According to r²SCAN, substitutional Ni on Al sites at the Σ3 (111)[11̄0] STGB in CsCl-structured NiAl (1.76 solute atoms per nm²) (remark: not checked against measurements) has a segregation energy from the same sort of site in bulk NiAl (negative if bound) at the most stable site of -0.08 eV.